When CaF2 (Fm-3m) is measured, the surface energy is 0.45 J/m² (298 K).
Task: estimate the r²SCAN result for orthorhombic CaF2(010) surface [Pmc21, orthorhombic] (slab thickness = 12.5 Å).
Answer: surface energy 0.8 J/m2

In experiments on Cu (Fm-3m), the mean surface energy is 1.75 J/m² (in ultra high vacuum or helium).
Q: What does PET-MAD-S 1.6 (machine-learned potential) give for fcc Cu(110) surface (slab thickness = 6.3 Å)?
A: The surface energy is 1.9 J/m2.

Experimentally, ZrO2 (monoclinic, P21/c) has a mean surface energy of 1.9 J/m² (surface enthalpy, derived from calorimetric data).
Q: What does rigid-ion Morse (force field) give for monoclinic ZrO2(010) surface (slab thickness = 7.8 Å)?
A: The surface energy is 3.8 J/m2.

Q: What does r2SCAN+SOC give for tetragonal InScY2N4(100) surface [I4/mmm, tetragonal] (slab thickness = 7.2 Å) (remark: doubtful: it includes the strain energy of another functional's geometry)?
A: The surface energy is 1.1 J/m2.

Q: What does RPBE give for orthorhombic FeCo(010) surface [Cmmm, orthorhombic] (slab thickness = 8.0 Å) (remark: doubtful: it includes the strain energy of another functional's geometry)?
A: The surface energy is 2.2 J/m2.

Task: estimate the PET-OMat-S (machine-learned potential) result for trigonal MoSnCdO6(11-20) surface [P312, trigonal] (slab thickness = 10.7 Å).
Answer: surface energy 0.8 J/m2

Task: estimate the r²SCAN result for cubic GaV4S8(001) surface (slab thickness = 4.8 Å) (remark: doubtful: it includes the strain energy of another functional's geometry).
Answer: surface energy 0.4 J/m2

Q: What does GGA-PBEsol give for the (11-20) surface of TaNbN [P3m1] (4.6 Å film)?
A: The surface energy is 2.9 J/m2.

Task: estimate the GGA-PBEsol result for monoclinic PdSeS(001) surface [P21/c, monoclinic] (slab thickness = 5.7 Å).
Answer: surface energy 0.7 J/m2

Q: What does GGA-PBE give for the (100) surface of W3Ge2Si4 [C2/m] (17.8 Å film) (remark: doubtful: it includes the strain energy of another functional's geometry)?
A: The surface energy is 2.2 J/m2.

Task: estimate the optB88-vdW result for half-Heusler PtTiGe(110) surface [F-43m, cubic] (slab thickness = 6.3 Å) (remark: doubtful: it includes the strain energy of another functional's geometry).
Answer: surface energy 2.1 J/m2

Task: estimate the GGA-PBEsol result for the (11-20) surface of Cd2SeTe [R3m] (6.7 Å film).
Answer: surface energy 0.3 J/m2